{"compound": "cyclo[CCH(O)CH2CHCHCH]* + * → cyclo[CCH(O)CHCHCHCH]* + H* over Ru(10-11)", "method": "harmonic transition-state theory on r²SCAN+rVV10//rev-vdW-DF2", "remark": "the same calculation in rev-vdW-DF2 missed its lab check on barriers", "log10 of the forward rate constant in s⁻¹ (200 °C)": 10.4, "log10 of the forward rate constant in s⁻¹ (300 °C)": 10.8, "log10 of the forward rate constant in s⁻¹ (400 °C)": 11.2, "log10 of the backward rate constant in s⁻¹ (300 °C, per site at unit coverages)": 4.6}
{"compound": "surface step CH3CHC(O)CHCHCHC* + O* → CH2CHC(O)CHCHCHC* + OH* on the (111) face of rhodium", "method": "harmonic transition-state theory on rev-vdW-DF2", "remark": "this method missed its lab check on barriers; the barrier may be too low, as DFT didn't follow the whole path", "log10 of the forward rate constant in s⁻¹ (200 °C, per site at unit coverages)": 1.3, "log10 of the forward rate constant in s⁻¹ (300 °C, per site at unit coverages)": 3.3, "log10 of the forward rate constant in s⁻¹ (400 °C, per site at unit coverages)": 4.7, "log10 of the backward rate constant in s⁻¹ (300 °C, per site at unit coverages)": 4.6}
{"compound": "the reaction Mo(C6H6)2* + O* → Mo(cyclo[CCHCHCHCHCH])(C6H6)* + OH* on Mo(110)", "method": "harmonic transition-state theory on rev-vdW-DF2", "remark": "this method missed its lab check on barriers", "log10 of the forward rate constant in s⁻¹ (200 °C, per site at unit coverages)": -0.5, "log10 of the forward rate constant in s⁻¹ (300 °C, per site at unit coverages)": 1.8, "log10 of the forward rate constant in s⁻¹ (400 °C, per site at unit coverages)": 3.5, "log10 of the backward rate constant in s⁻¹ (300 °C, per site at unit coverages)": -19.8}